HSE06 + spin-orbit coupling run on SrMgH4 (Cmc21, no. 36), electrons finished: thermopower S with 1e+18 carriers/cm³ at 300 K = -546 uV/K, thermopower S with 1e+19 carriers/cm³ at 300 K = -351 uV/K, thermopower S with 1e+20 carriers/cm³ at 300 K = -176 uV/K, thermopower S with 1e+21 carriers/cm³ at 300 K = -62 uV/K
r²SCAN + spin-orbit coupling run on Ba2SrWO6 (C2/m, no. 12), electrons finished: thermopower S with 1e+18 carriers/cm³ at 300 K = -532 uV/K, thermopower S with 1e+19 carriers/cm³ at 300 K = -338 uV/K, thermopower S with 1e+20 carriers/cm³ at 300 K = -176 uV/K, thermopower S with 1e+21 carriers/cm³ at 300 K = -66 uV/K
r²SCAN and r²SCAN+rVV10 run on SiSeS (P21/c, no. 14) finished: total (electronic + ionic) dielectric constant = 6.0
HSE06 + spin-orbit coupling run on MgHfPt2Sb2 (I-42d) finished: undoped electrical conductivity over relaxation time along the a axis at 300 K = 0.062 ×10¹⁸ per Ω m s, undoped electrical conductivity over relaxation time along the a axis at 600 K = 0.39 ×10¹⁸ per Ω m s, undoped electrical conductivity over relaxation time along the a axis at 900 K = 1.1 ×10¹⁸ per Ω m s, intrinsic c-axis conductivity normalised by the relaxation time τ at 300 K = 0.18 ×10¹⁸ per Ω m s, intrinsic c-axis conductivity normalised by the relaxation time τ at 600 K = 0.80 ×10¹⁸ per Ω m s, intrinsic c-axis conductivity normalised by the relaxation time τ at 900 K = 1.7 ×10¹⁸ per Ω m s
r²SCAN+rVV10 run on WMoTe2Se2 (P3m1, no. 156), T/K = 600 finished: lattice heat conductivity = 11 W m-1 K-1, monoisotopic lattice thermal conductivity = 11 W m-1 K-1, lattice thermal conductivity of a polycrystal with 100 nm grains = 6.4 W m-1 K-1, thermal diffusivity due to phonons = 6.1 mm²/s, isochoric volumetric heat capacity = 1.77 MJ/(m³ K), heat-capacity-weighted anharmonic linewidth (% of frequency) = 0.71
HSE06 + spin-orbit coupling run on CaSnO3 (Imma, no. 74), holes finished: thermopower S with 1e+18 carriers/cm³ at 600 K = 790 uV/K, thermopower S with 1e+19 carriers/cm³ at 600 K = 592 uV/K, thermopower S with 1e+20 carriers/cm³ at 600 K = 396 uV/K, thermopower S with 1e+21 carriers/cm³ at 600 K = 219 uV/K
r²SCAN+rVV10 and r²SCAN run on ZnPo (F-43m) finished: position of the strongest Raman peak = 161 1/cm
r²SCAN run on orthorhombic CaZrO3 (Pnma) finished: temperature coefficient of the valence band edge at 300 K (fixed lattice) = 0.41 meV/K, zero-point shift ΔE_VBM without lattice expansion = 284 meV, electron–phonon renormalisation of the valence band maximum at 300 K with fixed lattice parameters = 348 meV